Calculated properties

Calculations on monoclinic Zn3Ag5 (space group Pm) with SevenNet-0 (machine-learned potential) yield a min. optical phonon freq. at Γ (imag. as negative) of 41.75 cm⁻¹.

Calculations on rhombohedral ordered Ge1.5Si1.5N4 (space group R3) with PET-MAD-S 1.6 (machine-learned potential) yield a min. optical phonon freq. at Γ (imag. as negative) of 177.1 cm⁻¹.